Calculated properties

the Σ93 (825)[11-2] symmetric tilt grain boundary in fcc Rh was studied in r²SCAN (remark: not checked against measurements), where its separation work with plain, relaxed crystal surfaces as the final state equals 3.88 J/m² and its work of cohesion of the perfect crystal across the grain-boundary planes equals 5.45 J/m².
Within r²SCAN, wz-GaN with a cation-site La concentration of 8.33% ((0001) film at -2% biaxial strain, one quasi-random Ga44La4N48 cell, uniform polarization reversal through the layered hexagonal structure) (remark: not checked against measurements) is found to have a ferroelectric switching energy barrier of 526.8 meV per formula unit, an energy offset of the reversed-polarization state from the starting state, without dopant migration of 0.8 meV per formula unit and a half of the polarisation reversal 2P_s along the c-axis of 134.2 μC/cm2.
CH2C adsorbed on the (111) facet of CoSi2 with Si as the terminating layer was studied in RPBE//rev-vdW-DF2 (remark: the same calculation in rev-vdW-DF2 missed its lab check), where its E_f (vs. CH4(g), H2(g)) equals 3.32 eV.
Within r2SCAN ΔSCF on r2SCAN+rVV10 geometries, a C atom (bonded to 2 H, N and C; one of 4 alike) of intact adsorbed Zr(NEtMe)4 on hydroxylated α-Al2O3(0001) surface with 15.3 bridging OH groups per nm² (coverage 0.73 per nm²) (remark: its lab check passed, but had no case like this) is found to have a C 1s binding energy (referenced to the vacuum level of the adsorbate-free surface, calibrated to one measured line) of 289.77 eV.